{"compound": "zinc-blende SiGe", "space_group": "F-43m, no. 216", "system": "Cu_Si defect, an ordered alloy, charge -2, spin 1/2, about Cs symmetry, nucleus: Si with 4 Ge at 2.40 to 2.41 Å, 6.12 Å from the atom with the most spin, mean of 2 alike", "method": "hybrid DFT (HSE06)", "remark": "the isotropic part lacks core polarization", "²⁹Si isotropic hyperfine coupling constant [MHz]": -7.76, "A_dip(²⁹Si) (A∥ = A_iso + 2A_dip) [MHz]": -1.69}
{"compound": "substrate-free HfO2 film with a thickness of 6 cation layers, cut parallel to the (001) plane of the polar Pca21 crystal", "system": "polar axis: c, cell: 1x2 (52 Å²), positive face: F⁻ added, negative face: F replaces O, 3 of each per cell", "method": "r²SCAN+rVV10", "remark": "not checked against measurements; includes the effect of the field from its faces' net charge; it may have no barrier to the lower form; rough, as the bare film leaves this phase; only metastable", "energy of reaction of HF with the clean slab to give surface charges and H2O, per charge pair (negative if downhill) [eV]": -2.450}
{"compound": "antipolar Pbca phase of Hf0.5Zr0.5O2 with Cd substituted on 3.12% of the cation sites and 1.56% of the O sites vacant for charge compensation", "system": "no applied stress, one SQS realization with cell contents Zr16Hf15CdO63", "method": "DFT (r2SCAN)", "remark": "not checked against measurements", "energy relative to the polar o-phase (Pca2_1) [meV per formula unit]": -11.6}
{"compound": "β-Ga2O3 film (C2/m phase, (010) orientation, free-standing, 10 cation layers)", "system": "indexed in a 12.2 × 3.0 × 5.8 Å basis, double-sided H2O adsorption, 4 per side per 69 Å² cell", "method": "PBEsol on r²SCAN+rVV10 geometries", "remark": "not checked against measurements", "energy relative to the bulk β (C2/m) phase and free H2O at 0 K [meV per cation]": -8.6}
{"compound": "amorphous In-Ga-O with In:Ga = 1:1", "system": "Ga atom (neighbours O at 1.85, 1.86 and 1.87 Å; nearest metal In at 3.02 Å; 1.77 Å from the defect) with the most spin in its sphere at an O vacancy holding one H (charge 0; as H on metal; the missing O was bonded to 3 Ga; nearest metals Ga at 1.8 Å, In at 2.0 Å, Ga at 2.7 Å, Ga at 3.3 Å and Ga at 3.4 Å)", "method": "LAK on r²SCAN geometries", "remark": "a learned potential made the glass; this form is never the stable one in HSE06", "integrated s spin density within the atom's PAW sphere [electrons]": 0.080, "p spin population ρ_p inside the atom's PAW sphere [electrons]": 0.104, "d-projected spin population within the atomic PAW sphere [electrons]": 0.007}
{"compound": "monoclinic zirconium dioxide", "space_group": "P21/c, no. 14", "system": "H_O defect, O_3c site, defect charge +1, N_def = 1×10²⁰ cm⁻³, scattering by carriers omitted, directional average", "method": "r²SCAN + T-matrix and Boltzmann transport", "remark": "this method missed its lab check on dopants that give free carriers; the host's anharmonic force constants fit less well than usual", "κ_L (300 K, defect mass perturbation only) [W/m-K]": 10.7}
{"compound": "the gas-phase ligand exchange Al(CH3)2Cl + AlH3 → AlH(CH3)Cl + AlH2(CH3)", "method": "PBE0-D3(BJ)//ωB97X-D3(BJ)", "remark": "not checked against measurements", "molar reaction enthalpy Δ_rH at T = 298 K [kJ/mol]": 3.9}
{"compound": "Si(001)-2×1, clean, simulated with four surface dimers per cell", "system": "reaction GeH4(g) → GeH3* + H* (dissociative adsorption) at the two atoms of one dimer (bare Si and bare Si), 1.18 nm² surface cell", "method": "HSE06-D3(BJ)//r²SCAN+rVV10", "remark": "r2SCAN+rVV10 missed its lab check on barriers", "activation energy from the adsorbed state [eV]": 0.39, "energy of the transition state above the separated reactants [eV]": -0.20, "ΔE‡_rev [eV]": 2.22, "overall barrier height, largest energy difference between any state and a later, higher one [eV]": 0.39}
{"compound": "CH3N(CH2)CH2(ads) on Al3Sc(111) with Al/Sc termination", "method": "optB88-vdW//rev-vdW-DF2", "remark": "the same calculation in rev-vdW-DF2 missed its lab check", "formation energy taking CH4(g), NH3(g) and H2(g) as reference states [eV]": 2.28}
{"compound": "gaseous MnCp⁻", "system": "sextet, anion of: (cyclopentadienyl)manganese", "method": "ωB97X-D3(BJ)", "Mn(center)–C(ligand) distance [Å]": 2.754}
{"compound": "bare, unpassivated (110) RuAl", "system": "surface Ru atom (bonded to 6 Al and 4 Ru, and to C of the adsorbate; 0.1 Å above the adsorbate-free surface's top heavy atom) beside intact adsorbed CF3, areal coverage of 1.00 per square nanometer", "method": "RPBE ΔSCF on r²SCAN+rVV10 geometries", "remark": "its lab check passed, but had no case like this; its calibration, in a metal, may not carry over; at best metastable, as a reacted form is lower", "BE(Ru 3d5/2) relative to the Fermi edge with single-line experimental calibration [eV]": 279.01}
{"compound": "single Br-for-Ir substitution 4.4 Å under the mixed Al–Ir termination of IrAl(110)", "method": "RPBE on rescaled rev-vdW-DF2 geometries", "remark": "the same calculation in rev-vdW-DF2 missed its lab check on pure metals", "Br_Ir defect formation energy with chemical potentials fixed by gas-phase HBr minus ½ H2 for Br and the elemental solid for Ir [eV]": 6.46}
{"compound": "ZB gallium arsenide", "system": "Sn_As defect, energetically preferred configuration in each charge state", "method": "hybrid DFT (HSE06)", "triply degenerate eigenvalue of the elastic dipole tensor (q = -1, E_F = E_v, > 0 for dilatation of the crystal) [eV]": 5.8}
{"compound": "CH3CO(ads) → CH2CO(ads) + H(ads) on the Ni(111) surface", "method": "optB88-vdW//rev-vdW-DF2", "remark": "the same calculation in rev-vdW-DF2 missed its lab check", "E_a from the adsorbed reactant [eV]": 0.89}
{"compound": "the gas-phase dissociative electron attachment e⁻ + PhPO3H2 → C6H6O2P (SMILES O=[P](O)c1ccccc1) + OH⁻", "system": "parent molecule: phenylphosphonic acid", "method": "r²SCAN-D4//ωB97X-D3(BJ)", "remark": "not checked against measurements", "0 K thermochemical threshold energy [eV]": 3.16}
{"compound": "F_O defect in a-In-Ga-Zn-O with a cation ratio of In:Ga:Zn = 2:2:1", "system": "relative to half a molecule each of F2 and O2, electron chemical potential at the CBM, O site with original nearest neighbours Ga at 1.83, 1.87 Å and In at 2.19 Å", "method": "hybrid DFT (HSE06)", "remark": "a learned potential made the glass; not checked against measurements; one site in one model", "ΔE_f (charge +1) [eV]": -0.61, "ΔE_f (charge -1) [eV]": 0.56}
{"compound": "dissociative electron attachment to gas-phase CdO yielding O⁻ and Cd", "method": "B2GP-PLYP-D3(BJ)//ωB97X-D3(BJ)", "remark": "not checked against measurements; the neutral has a lower form", "0 K thermochemical threshold energy [eV]": -0.75}
{"compound": "ZrO2 with the monoclinic P21/c structure, Ca acceptors on 3.12% of the cation sublattice, O-site vacancies (1.56%) providing charge compensation", "system": "no applied stress, one SQS realization with cell contents Zr31CaO63", "method": "DFT-PBEsol", "remark": "not checked against measurements", "pseudocubic short-axis length [Å]": 5.140, "intermediate axis length of the pseudocubic unit cell [Å]": 5.213, "longest pseudocubic lattice constant [Å]": 5.307}
{"compound": "adlayer of CH3C on the Si-terminated (110) surface of Mo5Si3", "system": "surface cell area 1.01 nm²", "method": "rev-vdW-DF2", "work function Φ at 9.9 nm⁻² [eV]": 3.65, "mean net charge per adsorbate from Bader analysis, coverage 9.9 per nm² [e]": -1.35}
{"compound": "zinc-blende gallium phosphide", "system": "Mo_Ga defect, [defect] = 1×10²⁰ cm⁻³, q = -1, ignoring scattering from mobile carriers", "method": "HSE06 (partly with r²SCAN force constants) + T-matrix and Boltzmann transport", "remark": "the same calculation in r2SCAN missed its lab check on dopants that give free carriers; the defect's scattering is probably a little low; from a small supercell, whose images affect the defect strongly", "mean phonon relaxation rate due to defect scattering at 0.5 THz [ns⁻¹]": 0.0035, "mean phonon relaxation rate due to defect scattering at 1 THz [ns⁻¹]": 0.053, "mean phonon relaxation rate due to defect scattering at 1.5 THz [ns⁻¹]": 0.27, "mean phonon relaxation rate due to defect scattering at 2 THz [ns⁻¹]": 1.2, "mean phonon relaxation rate due to defect scattering at 3 THz [ns⁻¹]": 25}
{"compound": "gas-phase dissociative electron attachment e⁻ + GeCl2(SMe2) → GeCl2⁻ + Me2S", "method": "r²SCAN-D4//ωB97X-D3(BJ)", "remark": "not checked against measurements", "0 K thermochemical threshold energy [eV]": -0.63}
{"compound": "alpha-aluminum oxide", "system": "Cr_Al defect, charge 0, spin 3/2, about C3 symmetry, nucleus: Al with 6 O at 1.85 to 1.99 Å, 2.64 Å from the atom with the most spin", "method": "hybrid DFT (HSE06)", "remark": "the isotropic part lacks core polarization", "principal ²⁷Al hyperfine coupling of smallest magnitude [MHz]": -0.48, "principal ²⁷Al hyperfine coupling of second-largest magnitude [MHz]": -0.48, "largest-magnitude principal value of the ²⁷Al hyperfine tensor [MHz]": 2.40}
{"compound": "amorphous mixed oxide of indium, gallium and zinc in the atomic proportions 3:1:2", "system": "In atom (bonded to 6 O at 2.14 to 2.29 Å), non-defective cell, melt-quench realization 6", "method": "HSE06 on r²SCAN geometries", "remark": "such values missed their lab check, which had only other elements; a learned potential made the glass", "¹¹⁵In nuclear quadrupole coupling constant (C_Q) [MHz]": 194}
{"compound": "AlBrCl3* → AlBrCl2* + Cl* on the Al-terminated Al3Ta(110) surface", "method": "RPBE//rev-vdW-DF2", "E_a from the adsorbed reactant [eV]": 0.01}